| Crystal | Case | Method | Remark | Surface binding energy of the solute relative to a substitutional site in bulk Rh, negative for binding, at the most stable site on either fracture surface [eV] |
|---|---|---|---|---|
| Ti solute at the Σ7(321)[-111] STGB of fcc Rh | one solute atom per 0.81 nm² | r2SCAN | not checked against measurements; the host has moments that may be an artifact | -0.32 |